DFT results

* Cu2AlGaO4 (space group P-6m2), 2 + 2 superlattice: r²SCAN electron band mass 0.69 m₀
* Al2CuLiSe4 (space group #82): r²SCAN electron band mass 0.20 m₀